Task: estimate the DFT (r2SCAN) result for Zn-Nb co-doped wurtzite GaN with 25% Zn and 12.5% Nb on the cation sites (stress-free, one quasi-random Ga30Zn12Nb6N48 cell, single domain) (remark: not checked against measurements).
Answer: piezoelectric constant e33 0.98 C/m², piezoelectric constant e31 -0.35 C/m², piezoelectric constant e15 -0.19 C/m² and piezoelectric constant e31,f of a clamped film -0.69 C/m²